Computed values

AMSET without the carriers' screening of phonons (r²SCAN's bands fitted to HSE06's, with spin-orbit coupling) predicts that SSe₂ (P2₁/c, no. 14) (temperature: 900, bands: hse06, carriers: electrons, doping: 19) has a Fröhlich scattering rate for electrons in the pristine material at 900 K of 52.3 per ps and an AMSET thermopower at n = 10¹⁹ cm⁻³ and T = 900 K of -441 μV K⁻¹.